Mg3BN3 in P4/mmm, (110) surface, t_film = 8.7 Å by mTASK -> ionization energy 3.27 eV
MgCd2Zn2S5 in Imm2, (010) surface, t_film = 7.9 Å by r²SCAN -> ionization energy 6.30 eV
Ba3Y2O6 in I4/mmm, (101) surface, t_film = 4.3 Å by r²SCAN -> ionization energy 4.07 eV
YSeF in P6_3/mmc, (11-20) surface, t_film = 7.9 Å by r2SCAN+SOC -> ionization energy 5.67 eV
Mg2Cd3STe4 in Cm, (010) surface, t_film = 9.0 Å by HISS+SOC -> ionization energy 6.19 eV
Th2S2SeH2, sheet by optB86b-vdW -> ionization energy 7.29 eV
CaAuP in P6_3/mmc, (11-20) surface, t_film = 8.5 Å by mBEEF -> ionization energy 4.38 eV
BaGeP2 in I-42d, (110) surface, t_film = 5.1 Å by HSE -> ionization energy 4.54 eV
Ba2InPbP, thin (010)-oriented layer, thickness: approx. 10 Å, indexing: ordered cell, substitution: Ga for outermost In by HSE -> ionization energy 3.26 eV
SnGe3 in Cmcm, (001) surface, d_slab = 8.3 Å, hydrogen termination by optB88-vdW -> ionization energy 4.69 eV
2H-SnS2 in P-3m1, sheet, 2 layers by rev-vdW-DF2 -> ionization energy 6.90 eV; vs measured: SnS2 (P-3m1): ionisation energy 6.44 eV (single crystal, 300 K, slight surface contamination, possible band bending, XPS)
AgBi2S3Cl in P21/m, (010) surface, 9.9 Å film by PBEsol+D3(BJ) -> ionization energy 5.23 eV